Simulation summary

Calculations on the reaction Hf(NEtMe)4 → C12H31HfN4* + H* (by C-H scission; Hf(NEtMe)4 = tetrakis(ethylmethylamido)hafnium) on Ru(0001), with a full layer of H in fcc hollows (1.01 nm² cell) with r²SCAN+rVV10 (remark: crowded by its periodic images) yield a C-H distance at the transition state (a bond that the reaction breaks) of 2.65 Å, a lower bound on the transition state's imaginary frequency of 493 cm-1 and a zero-point correction to the transition-state energy (relative to the separated reactants) of -0.12 eV.